Calculated properties

According to LAK, a (010)-oriented surface of PbSnSTe (P2₁/m, no. 11) (8.6 Å thick film) has a calculated band gap of 1.29 eV.
At the r2SCAN level, a (010)-oriented surface of ordered Ba₁.₅Sr₁.₅Mg (Immm, no. 71) (8.9 Å thick film) shows a calculated band gap of 0.00 eV.
At the LDA level, a (110)-oriented surface of Pd₃Te₂ (Cmcm, no. 63) (7.4 Å thick film) shows a calculated band gap of 0.00 eV.
According to mBEEF, a (110)-oriented surface of VNi₂Al (Fm3̄m, no. 225) (4.1 Å thick film) has a calculated band gap of 0.00 eV. As measured, bulk VNi2Al (Heusler, Fm-3m) has a band gap of 0 eV (a metal, no gap).
At the MS0 level, a (100)-oriented surface of Sn₂Ge₃C (Imm2, no. 44) (9.7 Å thick film) (remark: doubtful: the gap is so narrow that the bands may be crossed or inverted) shows a calculated band gap of 0.09 eV.
According to HSE06, RuZn₄Cd₂ (I4/mmm, no. 139) has a calculated band gap of 0.00 eV.
At the HSE06 level, a (001)-oriented surface of Pt₅NiCu₆ (Immm, no. 71) (17.1 Å thick film) shows a calculated band gap of 0.00 eV.
At the HSE06 level, the (001) surface of CrRu3 (Pmmn) (9.2 Å film) shows a calculated band gap of 0.00 eV.